Calculations on a Ga atom (neighbours O at 1.82, 1.82, 1.89 and 1.89 Å; nearest metal Zn at 2.90 Å; 4.36 Å from the defect) at interstitial H (charge 0; as H on metal; nearest metals Zn at 1.8 Å, In at 2.2 Å, In at 3.0 Å, Zn at 3.1 Å and Zn at 3.3 Å) in amorphous InGaZnO4 of low density (5.53 g/cm³) with HSE06 on r2SCAN geometries (remark: a learned potential made the glass; the structure isn't a minimum in HSE06; this form is never the stable one in HSE06) yield an atomic s spin population ρs in the PAW sphere of 0.001 electrons, a l = 1 projected spin population in the atom's PAW augmentation sphere of 0.002 electrons and a l = 2 spin population in the atom's PAW augmentation sphere of 0.001 electrons. Calculations on an O atom (neighbours Ga at 1.88 Å (which has 5 O), Ga at 1.91 Å (3 O), Ga at 2.02 Å (5 O); 2.14 Å from the defect) at an O vacancy (charge +1; the missing O was bonded to 3 Ga; nearest metals Ga at 1.7 Å, Ga at 2.1 Å, Ga at 2.4 Å, Ga at 2.6 Å and Ga at 3.3 Å) in amorphous form of Ga2O3 with HSE06 on r2SCAN geometries (remark: a learned potential made the glass; this form is never the stable one in HSE06) yield an atomic s spin population ρs in the PAW sphere of 0.006 electrons and a l = 1 projected spin population in the atom's PAW augmentation sphere of 0.062 electrons.